MGGAC predicts that the (100) surface of Mg2SnSiAs4 [I-4] (15.0 Å film) has an IP of 5.34 eV.
optPBE-vdW gives a (010)-oriented surface of durangite (NaAlAsO₄F) (8.5 Å thick film) an IP of 4.51 eV.
TASK gives a 2D slab of orthorhombic SiAs₂ (thickness 1 layer) an IP of 5.48 eV.
HSE06 predicts that a (11-20)-oriented Ca₂NCl surface [#194] (3.6 Å thick film) has an IP of 3.34 eV.
TASK predicts that a 2D slab of CoTeI [#11] (2 monolayers) has an IP of 4.91 eV.
HSE06 gives a (110)-oriented Ta₂Se₃ surface [#11] (5.9 Å thick film) (remark: doubtful: this k-mesh is coarse for a metal) an IP of 4.55 eV.
LDA predicts that a (001)-oriented CsTeSe₃ surface [#14] (19.6 Å thick film) has an IP of 4.07 eV.
r2SCAN+rVV10+SOC gives the (010) surface of AgGaO2 [Pna21] (10.6 Å film) an IP of 6.01 eV.